Computed values

With HSE06 ΔSCF on r²SCAN+rVV10 geometries, we obtain for a C atom (in CH3; bonded to 3 H, and to C of the surface) of reacted InMe3 (split into C2H6In (on O) and C2H6 (with CH3 from the slab, with no bond to the surface)) on low-cristobalite SiO2(101) covered with OCH3 at an areal density of 4.9 nm⁻² (surface coverage 0.61 nm⁻²) (remark: its lab check passed, but had no case like this; other products may be lower) a core-level C 1s binding energy (from the vacuum level of the adsorbate-free surface, calibrated to one measured line) of 289.70 eV.

With HSE06 ΔSCF on r²SCAN+rVV10 geometries, we obtain for a surface Hf atom (bonded to 6 O, and to N of the adsorbate; 1.5 Å below the adsorbate-free surface's top heavy atom) beside the adsorbed product of the step O-W(NtBu)2(NMe2)* + H2O → O-W(NtBu)2(OH)* + HNMe2 (earlier: W(NtBu)2(NMe2)2 binds at O-H and loses NMe2 as HNMe2) on hydroxylated (-111) face of monoclinic-phase HfO2 bearing 2.3 terminal and 2.3 bridging OH groups per square nanometer (surface coverage 0.76 nm⁻²) (remark: its lab check passed, but had no case like this; the product may have lower forms; less sure for a transition metal in a compound) a core-level Hf 4f7/2 binding-energy shift (relative to the substrate's own line) of 0.25 eV.